{"formula": "W2Si", "sg": "I4/mcm", "case": "neutral Si vacancy, 24-atom cell, Si-rich", "xc": "PET-OMat-S (machine-learned potential)", "defect formation energy [eV]": 1.77}